DFT results

[r2SCAN+U] VWO4 (Pna21): mean electron mass = 1.90 electron masses
[r²SCAN] Mg6Pd10Cu (P-31m): mean Bader charge (Mg) = 1.59 e, mean Bader charge (Pd) = -0.95 e, mean Bader charge (Cu) = -0.03 e
[r2SCAN+U+rVV10] CsZnVCl6 (C2): mean Bader charge (Cs) = 0.90 e, mean Bader charge (Zn) = 1.24 e, mean Bader charge (V) = 1.79 e, mean Bader charge (Cl) = -0.65 e
[r2SCAN+U] La2CoIrO6 (P21/c): mean electron mass = 2.40 electron masses